Computed values

Formula & Case & Theory & Calculated lowest direct bandgap [eV] & lab value \\
\hline
ilmenite-type ZnTiO$_3$ & -1.2% (0001) biaxial strain & HSE06 & 4.796 & unstrained ZnTiO3 (R-3): band gap 3.1 eV \\